First-principles data

Task: estimate the PBE result for lead titanate in Amm2.
Answer: formation energy -2.3 eV per atom
Experiment gives PbTiO3 (P4mm) a formation enthalpy of -1195 kJ/mol (298 K).

Task: estimate the PBEsol result for In4Al2B2Sb3As5 in C2.
Answer: formation energy 0.0 eV per atom

Task: estimate the PBE result for Mn3SnC in Pm-3m.
Answer: formation energy -0.1 eV per atom

Q: What does r2SCAN give for Hf3Ru2 in P63/m?
A: The formation energy is -0.2 eV per atom.

Q: What does optB88-vdW give for HfSSe in P3m1?
A: The formation energy is -1.7 eV per atom.

Q: What does PBEsol give for Ni2PBr in P-4m2?
A: The formation energy is -0.1 eV per atom.

Q: What does SevenNet-l3i5 (machine-learned potential) give for GeRuSi in F-43m?
A: The formation energy is -0.2 eV per atom.

Task: estimate the PET-MAD-S 1.6 (machine-learned potential) result for Pd2NBr in P42.
Answer: formation energy 0.4 eV per atom